Computed values

Formula & Symmetry & System & Theory & Remark & E_vac − EF [eV] \\
\hline
Ba2AuSi & R3m & (11-20) slab, 4.4 Å thin film & r2SCAN & - & 2.43 \\
BaPt4Si4 & - & thin film exposing the (100) face, approximately 13 Å thick, indexed in the ordered unit cell, with Ir on the outermost Pt sites & mBEEF & doubtful & 4.25 \\
WIr5Al4 & P4/mmm & (110) slab, 4.1 Å thin film & r2SCAN+D3(BJ)-ATM & - & 4.98 \\
Ba3As & R-3m & (11-20) slab, 9.2 Å thin film & HSE06 & - & 2.26 \\
LiPdH & P4/mmm & (110) slab, 21.4 Å thin film & HSE06 & doubtful & 3.28 \\
SrPd2ZnAl & I-4m2 & (100) surface, 8.3 Å film & OFR2 & - & 3.70 \\
Hf2IrPd & - & thin film exposing the (001) face, approximately 9 Å thick, indexed in the ordered unit cell, with Co on the outermost Ir sites & HSE06 & - & 3.86 \\
PtPd5 & C2/m & (100) slab, 6.7 Å thin film & optPBE-vdW & - & 5.56 \\